Computed values

Compound; Symmetry; Theory; λep
Ge3Lu; Cmcm; linear response in PBEsol; 0.51
KLaP4Ru4; P4/mmm; linear response in r²SCAN; 0.33